Formula	Symmetry	Functional	Result
BaPbHgO2Br2	Cm, monoclinic	r²SCAN+rVV10	hull distance 0.0 meV atom⁻¹; E_coh 3.75 eV per atom; density 7.13 g/cm^3; formation energy per atom including spin-orbit coupling -1.610 eV per atom
cesium copper gold iodide (Cs2CuAuI6)	I4/mmm, tetragonal	r²SCAN+rVV10	effective mass of electrons in the (001) plane 0.30 m_e; electron effective mass along c 49 m_e
copper nickel sulfide (CuNi4S8)	F-43m, cubic	r2SCAN	real part of the dielectric function at 633 nm 0.41; imaginary relative permittivity (2nk) at 633 nm 17
strontium silver fluoride (SrAg3F12)	R-3c, rhombohedral	r2SCAN	net spin moment 0.1 μB/atom